DFT (r2SCAN) run on CrTi3C2N2 in P-6m2 finished: reflectance at 589 nm = 42.14 %, refractive index at 589 nm = 3.396, extinction coefficient at 589 nm = 2.037, refractive index at 193 nm = 2.077, extinction coefficient at 193 nm = 2.023
DFT (r2SCAN) run on Ir2HgGa in Fm-3m finished: lattice constant a = 6.303 Å, density = 17.37 g/cm³, mean distance to the nearest neighbour = 2.729 Å
PET-MAD-S 1.6 (machine-learned potential) run on Sn3Bi6SbAs2 in C2/m finished: volume = 30.2 Å³ per atom
DFT (PBEsol) run on U2Fe3Ge in P6_3/mmc finished: computed band gap = 0.00 eV